| Crystal | Symmetry | System | Theory | Surface energy [J m⁻²] |
|---|---|---|---|---|
| W3Ni | Pm-3m | (111) surface, 4.5 Å film | PBEsol | 3.08 |